Calculations on Ag₆Mo₂O₉ [R3̄m] with r²SCAN+U yield a mass density of 6.33 g/cm³.

With r2SCAN, we obtain for Ba₃Ir₆O₁₉Rb [P3̄m1] a calculated Eg of 0.0 eV.